gaseous MoBr(CO)4, name: bromotetracarbonylmolybdenum by binary-encounter-Bethe (BEB) theory on Hartree-Fock orbitals with an ωB97M-V threshold (remark: not checked against measurements; Hartree-Fock's electronic state may differ from DFT's) → Maxwellian electron-impact ionization rate coefficient at Te = 2 eV 5.6e-16 m³/s, Maxwellian electron-impact ionization rate coefficient at Te = 3 eV 4e-15 m³/s, Maxwellian electron-impact ionization rate coefficient at Te = 5 eV 2.4e-14 m³/s, Maxwellian electron-impact ionization rate coefficient at Te = 10 eV 1.2e-13 m³/s
gaseous ZnCl2(SMe2), name: dichloro(dimethyl sulfide)zinc by binary-encounter-Bethe (BEB) theory on Hartree-Fock orbitals with an ωB97M-V threshold (remark: not checked against measurements) → Maxwellian electron-impact ionization rate coefficient at Te = 2 eV 3.5e-16 m³/s, Maxwellian electron-impact ionization rate coefficient at Te = 3 eV 3.2e-15 m³/s, Maxwellian electron-impact ionization rate coefficient at Te = 5 eV 2.2e-14 m³/s, Maxwellian electron-impact ionization rate coefficient at Te = 10 eV 1.2e-13 m³/s
H⁻ formation from gaseous LaH₂(NH₂) by electron-induced ion-pair dissociation, leaving LaH(NH₂)⁺ by B2GP-PLYP-D3(BJ)//ωB97X-D3(BJ) (remark: not checked against measurements) → thermochemical threshold at 0 K 7.50 eV
bare Ru(0001) surface, reaction C4H10N* + H2O → BuNH2 + OH* at a full inhibitor layer of butylamine (bound by BuNH2 → C4H10N* + ½ H2; 2.5 per nm²), supercell area 1.57 nm², p_gas = 10 Pa by transition-state theory on r²SCAN+rVV10 (remark: this method missed its lab check on layers' densities and losses; a higher saddle may lie on the way) → Arrhenius activation energy of the surface reaction starting from the adsorbed state at 250 °C 0.71 eV, log10 A (s⁻¹), reaction from the adsorbed state, 250 °C 11.3, common logarithm of the forward reaction rate coefficient (per second, from the adsorbed state) at 250 °C 4.4, log10(k_−1/s⁻¹) for the reverse step at 250 °C 2.1, log10 of the reaction probability at 250 °C -5.1
amorphous multicomponent oxide with In, Ga and Zn cations in a mole ratio of 2:2:1, O atom (bonded to 3 In and 1 Zn at 1.98 to 2.26 Å), sample 2, generated by quenching, no defect introduced by r²SCAN with semicore states (remark: such values missed their lab check; a learned potential made the glass) → ¹⁷O quadrupole coupling constant (C_Q) 2.85 MHz
O vacancy near the amorphous HfO₂/amorphous InGaZnO₄ interface, 3-coordinated site (all Hf) in amorphous HfO₂, 1.8 Å away from interface 2 by HSE06 (remark: one site in one model; one charge is only metastable; the defect moves or rebonds away from this site; the carrier is trapped on other atoms nearby; not converged with the cell's size; a lower structure may be missing; this method missed its lab check; includes rebonding) → ΔQ (+2/0) 29.5 amu^½ Å
BaMg2 (P63/mmc), r2SCAN structure by PBEsol + Boltzmann transport with a constant mean free path (remark: not checked against measurements) → three-axis average of the transverse orbital MR at a field-mean free path product of 100 T nm 3.6 %, three-axis average of the transverse orbital MR at a field-mean free path product of 1000 T nm 83 %, longitudinal orbital magnetoresistance Δρ/ρ at Bℓ = 100 T nm, averaged over three axes 1.5 %, longitudinal orbital magnetoresistance Δρ/ρ at Bℓ = 1000 T nm, averaged over three axes 20 %
amorphous InGaZnO4 (cooled at 270 K/ps), O atom (bonded to 1 In, 1 Ga and 1 Zn at 1.81 to 2.08 Å), defect-free, quenched sample 6 by r²SCAN with semicore states (remark: such values missed their lab check; a learned potential made the glass) → ¹⁷O quadrupole coupling constant (C_Q) 4.95 MHz
gas-phase reaction TaF2Cl3 → TaFCl3 + F by PBE0-D3(BJ) → bond dissociation enthalpy, ΔH_298 525.8 kJ mol⁻¹, reaction entropy at a temperature of 298 K and a pressure of 1 bar 162 J/(mol K)
phosphorus-doped Si₃Ge (space group P-4m2) at a dopant concentration of 1.5×10²¹ cm⁻³ (12.5% of the germanium sites), chemically ordered alloy, periodic neutral impurities, r2SCAN lattice of the undoped host, spin-orbit coupling neglected by LAK on r²SCAN geometries (remark: not checked against measurements; the sampled k-points may miss some valleys) → EF relative to the CB edge (undoped host, equal number of excess electrons, jellium countercharge) 0.492 eV
aluminum substituted on the zirconium site at the 180° domain wall on (100) in ferroelectric Pca2_1 ZrO₂, with the tetragonal pattern reversed and the polar layers in register, charge -1, defect at (0, 0, 0) of the non-polar parent's cell, one defect per 51 Å² of wall by r²SCAN+rVV10 (remark: not checked against measurements; uncorrected for its images' field, which can attract the wall) → magnitude of ΔE between the domains on either side of the wall 0.005 eV
a fault with a vector of about [0.6 -0.7 0.5], which began as the Ir-rich antiphase boundary on (2 1 0) with displacement vector 1/2[1 -1 1] in CsCl-type IrAl by r²SCAN (remark: it slid to another displacement vector as it relaxed) → excess volume per area (against the perfect crystal with as many atoms) 0.32 Å, shortest aluminum-aluminum distance 2.75 angstrom, minimum Al-Ir distance 2.53 angstrom, shortest iridium-iridium distance 2.83 angstrom
surface Ca vacancy on R3̄m CaSi₂(101̄1) with Ca/Si termination, without reconstruction, thermodynamically most stable termination by PBEsol (remark: the same calculation in r2SCAN missed its lab check on pure metals' adatoms; this ideal face wouldn't be stable in equilibrium) → Em∥, migration barrier in the [010] direction 0.71 eV, activation energy Q for [010] diffusion, formation plus migration, at exact stoichiometry and 300 °C 0.94 eV
elemental silicon (Si), H–Pt defect pair (Hᵢ–Pt_Si), M_tot = 1 μ_B at q = 0, M_tot = 0 μ_B at q = -1 by HISS (remark: the spin is unsure; such values missed their lab check) → Eem^vert (e⁻ capture, initial q = 0) 0.42 eV, vertical optical transition energy for electron ionization at q = -1 0.74 eV, vertical emission energy for radiative capture of a hole by the defect in charge state -1 0.68 eV, E_opt (vertical), hole photoionization to the valence band from charge 0 1.01 eV
an O vacancy holding two H in amorphous In-Ga-Zn oxide (In:Ga:Zn = 3:1:2) by r²SCAN (remark: a learned potential made the glass; not checked against measurements) → std. dev. of ΔEr per H over sites, vacancy filled from H₂ gas, charge 0 when empty and 0 when filled, Fermi level at the conduction band minimum 0.21 eV, std. dev. of ΔEr per H over sites, vacancy filled from H₂ gas, charge +2 when empty and 0 when filled, Fermi level at the conduction band minimum 0.21 eV
Ar + Rb system (two neutral atoms in free space), lowest state identified, atoms colliding head-on, vs. initial relative kinetic energy by scalar-relativistic CCSD(T) (remark: not checked against measurements) → closest-approach distance at 1 eV 2.513 angstrom, closest-approach distance at 3 eV 2.193 angstrom, closest-approach distance at 10 eV 1.830 angstrom, closest-approach distance at 30 eV 1.476 angstrom, closest-approach distance at 100 eV 1.094 angstrom, closest-approach distance at 300 eV 0.806 angstrom
Ca + Mn system (two neutral atoms in free space), state: lowest found, energy reference: free atoms by scalar-relativistic CCSD(T) (remark: not checked against measurements) → pair potential V(r) at r = 0.25 Å 5921.9 eV, pair potential V(r) at r = 0.3 Å 3843.8 eV, pair potential V(r) at r = 0.35 Å 2575.2 eV, pair potential V(r) at r = 0.4 Å 1791.9 eV, pair potential V(r) at r = 0.45 Å 1295.3 eV, pair potential V(r) at r = 0.5 Å 967.0 eV
reaction tmeda* → CH3N(CH3)CH2CHN(CH3)CH3* + H* on Ni-terminated δ-Ni2Si(100) (axes b < a < c), tmeda: tetramethylethylenediamine by RPBE//rev-vdW-DF2 → reaction barrier measured from the adsorbed reactant 1.32 eV, transition-state level on the energy profile, with the gas-phase reactant as zero 0.55 eV
Y + In system (two neutral atoms in free space), lowest of the calculated electronic states by scalar-relativistic r²SCAN → highest occupied molecular orbital energy at a separation of 2.2 Å -3.36 eV, highest occupied molecular orbital energy at a separation of 2.4 Å -3.85 eV, highest occupied molecular orbital energy at a separation of 2.6 Å -3.91 eV
TaPd (P4/nmm), r2SCAN structure by LAK + Boltzmann transport with a constant mean free path (remark: the same calculation in r2SCAN missed its lab check; so anisotropic that a polycrystal's value can lie far from the mean) → Hall carrier density at 295 K from the absolute value of the average Hall coefficient 7.07 ×10²² cm⁻³, μH/λ at 295 K (mean free path λ in nm) 0.685 cm2/V·s
the second transition state in the aqueous cleavage of the Si-N bond of Si(NH2)3-NHSi(NH2)3 (a cluster model of silicon nitride) by acid hydrolysis with H3O⁺, 3 further explicit waters, etchant at 1 mol/L, associative path; at this point: H transfer by ωB97M-V/SMD//B3LYP-D4 → Wiberg bond index of the Si–N bond to the leaving group 0.72, IAO net charge q(Si) of the central atom 1.72 e, IAO charge on the leaving N -1.19 e
zinc-blende SiGe (F-43m), vacancy of Ge next to interstitial F, an ordered alloy, net spin 2 μB at charge -1 and 1 μB at charge -2 by HSE06 (remark: the spin is unsure; from an extrapolated curve; such barriers missed their lab check, and real ones can be far lower) → classical hole capture barrier at charge -2 from the configuration coordinate diagram 1.33 eV
carbon (C) (Fd3̄m, no. 227), Mg at a substitutional site (Mg_C), q = -2, defect density 1×10²⁰ cm⁻³, RTA at 300 K, without phonon-carrier scattering by r²SCAN + T-matrix and Boltzmann transport (remark: this method missed its lab check on dopants that give free carriers) → frequency below which phonons contribute 50% of κL 5.4 THz, phonon mean free path at 50% cumulative thermal conductivity 2000 nm
the reaction CH2CC* + O* → CHCC* + OH* on W(110) by harmonic transition-state theory on optB88-vdW//rev-vdW-DF2 (remark: the same calculation in rev-vdW-DF2 missed its lab check on barriers) → log10 of the forward rate constant in s⁻¹ at 200 °C, per site at unit coverages -4.7, log10 of the forward rate constant in s⁻¹ at 300 °C, per site at unit coverages -1.6, log10 of the forward rate constant in s⁻¹ at 400 °C, per site at unit coverages 0.5, log10 of the site-normalized backward rate constant in s⁻¹ at unit coverages, 300 °C 7.7